DFT results

Crystal & Method & ΔE (vs. P42/nmc phase) [meV atom⁻¹] \\
\hline
c-ZrO$_2$ & DFT-r2SCAN & 28.71 \\